DFT results

With r²SCAN+D4, we obtain for the magnesium zinc cadmium oxide Mg₂ZnCd₃O₆ in P1 (remark: doubtful) an ε_∞ (isotropic average) of 4.316 and a zero-frequency electronic refractive index (directional average) of 2.078.

With PBEsol, we obtain for the lithium niobium oxide Li₃NbO₄ in I4/mmm (P = 3 GPa) (remark: doubtful) an ε_∞ (isotropic average) of 4.967 and a zero-frequency electronic refractive index (directional average) of 2.229.